Simulation summary

We ran DFT-LDA on the (001) face of ullmannite-type IrBiSe (12.6 Å film) and found that its electron affinity is 4.72 eV.